Computed values

1. breakdown of CH₃CO* into CH₃* and CO* on an Ru(0001) surface carrying a preadsorbed O layer of 13.8 atoms per nm², 1.02 nm² cell: harmonic transition-state theory on optB88-vdW//rev-vdW-DF2 (remark: the same calculation in rev-vdW-DF2 missed its lab check on clean surfaces' barriers; the layer rearranges into a higher form than its reference, and a lower one may exist) log10 of the forward rate constant in s⁻¹ (200 °C) -0.4, log10 of the forward rate constant in s⁻¹ (300 °C) 1.8, log10 of the forward rate constant in s⁻¹ (400 °C) 3.4, log10 of the backward rate constant in s⁻¹ (300 °C, per site at unit coverages) 6.6
2. Al(C₂H₅)₃I* dissociation to Al(C₂H₅)₃* + I* on the (110) face of the γ phase of TiAl, Al-terminated: harmonic transition-state theory on r2SCAN+rVV10//rev-vdW-DF2 (remark: the same calculation in rev-vdW-DF2 missed its lab check on barriers; only an estimate, as no saddle converged; the slab's lower magnetic state isn't used; further bonds break past the saddle) log10 of the forward rate constant in s⁻¹ (200 °C) 8.4, log10 of the forward rate constant in s⁻¹ (300 °C) 9.2, log10 of the forward rate constant in s⁻¹ (400 °C) 9.7, log10 of the backward rate constant in s⁻¹ (300 °C, per site at unit coverages) 7.4
3. the reaction MoO2Cl* → MoO2* + Cl* on Mo(110): harmonic transition-state theory on rev-vdW-DF2 (remark: this method missed its lab check on barriers; the saddle is mainly another motion than the bond's breaking) log10 of the forward rate constant in s⁻¹ (200 °C) 10.1, log10 of the forward rate constant in s⁻¹ (300 °C) 10.5, log10 of the forward rate constant in s⁻¹ (400 °C) 10.8, log10 of the backward rate constant in s⁻¹ (300 °C, per site at unit coverages) 6.6
4. SiF* + H* → HF* + Si* on an Ni/Si-terminated NiSi(111) slab: harmonic transition-state theory on r2SCAN+rVV10//rev-vdW-DF2 (remark: the same calculation in rev-vdW-DF2 missed its lab check on barriers) log10 of the forward rate constant in s⁻¹ (200 °C, per site at unit coverages) -12.0, log10 of the forward rate constant in s⁻¹ (300 °C, per site at unit coverages) -7.7, log10 of the forward rate constant in s⁻¹ (400 °C, per site at unit coverages) -4.6, log10 of the backward rate constant in s⁻¹ (300 °C, per site at unit coverages) 8.3
5. elementary step CH₃N(CH₂)CH₂CN(CH₃)CH₃* + * → CH₃N(CH)CH₂CN(CH₃)CH₃* + H* on Co(0001): harmonic transition-state theory on RPBE//rev-vdW-DF2 log10 of the forward rate constant in s⁻¹ (200 °C) 9.8, log10 of the forward rate constant in s⁻¹ (300 °C) 10.3, log10 of the forward rate constant in s⁻¹ (400 °C) 10.7, log10 of the backward rate constant in s⁻¹ (300 °C, per site at unit coverages) 8.5
6. SiN* dissociation to N* and Si* on the Rh(111) surface: harmonic transition-state theory on rev-vdW-DF2 (remark: this method missed its lab check on barriers) log10 of the forward rate constant in s⁻¹ (200 °C) 9.5, log10 of the forward rate constant in s⁻¹ (300 °C) 10.0, log10 of the forward rate constant in s⁻¹ (400 °C) 10.4, log10 of the backward rate constant in s⁻¹ (300 °C, per site at unit coverages) 5.9
7. the reaction SiH4* → SiH3* + H* on Si-terminated Mo3Si(110): harmonic transition-state theory on rev-vdW-DF2 (remark: this method missed its lab check on barriers) log10 of the forward rate constant in s⁻¹ (200 °C) 11.7, log10 of the forward rate constant in s⁻¹ (300 °C) 12.0, log10 of the forward rate constant in s⁻¹ (400 °C) 12.2, log10 of the backward rate constant in s⁻¹ (300 °C, per site at unit coverages) 12.6, log10 of the reaction probability per collision from the gas (300 °C) 0.0
8. decomposition of adsorbed CNH₂ to adsorbed NH₂ and adsorbed atomic carbon on Co/Si-terminated CoSi(100): harmonic transition-state theory on rev-vdW-DF2 (remark: this method missed its lab check on barriers) log10 of the forward rate constant in s⁻¹ (200 °C) -1.0, log10 of the forward rate constant in s⁻¹ (300 °C) 1.4, log10 of the forward rate constant in s⁻¹ (400 °C) 3.1